With r²SCAN, we obtain for MgZn4Sn in #216 a reflectivity for light of wavelength 450 nm of 88 %, a reflectivity for light of wavelength 550 nm of 90 %, a reflectivity for light of wavelength 633 nm of 90 % and a reflectivity for light of wavelength 650 nm of 90 %.

With r²SCAN, we obtain for Cu2TiSe3 in C2/m a calculated min. direct gap of 0.47 eV.

Calculations on LiIrGe in #129 with r²SCAN yield an average Bader volume of Li of 3.8 Å³, an average Bader volume of Ir of 21.7 Å³ and an average Bader volume of Ge of 24.8 Å³.

Calculations on Pt2Cm2O7 in Fd-3m with r²SCAN yield a splitting between the top valence band and the next same-spin band of 0.28 eV.